DFT results

orthorhombic TiS3 in Cmcm, (010) in-plane biaxial strain of +1.5%, no out-of-plane cell relaxation by rVV10 -> ΔE vs. the undeformed cell 3.988 meV per atom, average in-plane normal stress (+ tensile, − compressive) 2.135 GPa
monoclinic Mg2ZnCd3Se3Te3 in Cm by DFT (LDA) -> harmonic mean of the directional hole effective masses 0.173 m₀
Cd2Zn3O5 in Cm, +1.2% uniaxial strain along [100] by DFT-PBEsol -> atomic volume 13 Å³/atom
tetragonal TaPd in P4/mmm by DFT-HSE06 -> calculated VBM–CBM gap 0.0 eV